DFT results

DFT (PBEsol) predicts that CoAsS (cobalt arsenide sulfide) (Pmn2$_{1}$) (P21 starting geometry) has a theoretical band gap of 0.00 eV. In experiments on CoAsS (cobaltite, Pca21), the band gap is 0.6 eV (298 K).
DFT (PBEsol) gives O$_{6}$V$_{2}$W (C2) (alternating spin-up and spin-down (110) planes) a theoretical band gap of 0.00 eV.
rev-vdW-DF2 predicts that C2H6Br2SSe (P21/c) (at 1.5 GPa) has a theoretical band gap of 2.21 eV.
r2SCAN meta-GGA gives GaInN$_{3}$Y (Imm2) a theoretical band gap of 1.09 eV.
SCAN+rVV10 predicts that Mo2TiZr2N5 (R3m) has a theoretical band gap of 0.00 eV.
HSE06 hybrid DFT predicts that FeAlSi2 (Cmcm) has a theoretical band gap of 0.00 eV.
HSE06 hybrid DFT gives CrInTe4 (P2/m) (-4.5% uniaxial strain along [010]) (remark: doubtful: it relaxed to a cell whose proportions differ from the given one's by over 8%) a theoretical band gap of 0.00 eV.
PBEsol+DMFT gives Co2Pt2NiAl (C2/m) (+1.5% uniaxial strain along [001]) a theoretical band gap of 0.00 eV.
RS-DDH gives MnC18N5H16O4 (P-1, #2) (+4.5% uniaxial deformation along [001]) a theoretical band gap of 3.94 eV.
r2SCAN meta-GGA predicts that SrMg2Ir4Si4 (I-42m) has a theoretical band gap of 0.00 eV.
MS1 predicts that GeNi$_{7}$ (Pmm2) has a theoretical band gap of 0.00 eV.
HSE06 hybrid DFT gives cadmium dolomite (C$_{2}$CdMgO$_{6}$) (-1.5% uniaxial deformation along [11$\bar{2}$0]) a theoretical band gap of 5.69 eV.
B3LYP predicts that C$_{6}$H$_{8}$Cl$_{2}$N$_{2}$Pd (P2/c) ((010)-plane biaxial strain: +2%, cell clamped out of plane) has a theoretical band gap of 3.36 eV.
r2SCAN+D3(BJ)-ATM+SOC gives GaP$_{2}$Zr$_{6}$ (P$\bar{6}$2m) (+1.5% biaxial strain parallel to (0001)) a theoretical band gap of 0.00 eV.
HSE06 hybrid DFT predicts that Ir$_{2}$NP$_{3}$ (P2$_{1}$) has a theoretical band gap of 0.97 eV.
r2SCAN meta-GGA gives ScInGa2Se6 (Imm2) a theoretical band gap of 0.00 eV.